First-principles data

Within GGA-PBE, a neutral Ba vacancy in BaAg2As2 [I4/mmm] (25-atom cell) is found to have a density of electronic states g(E) within roughly 0.4 eV on either side of the Fermi level of 0.283 states/eV per atom.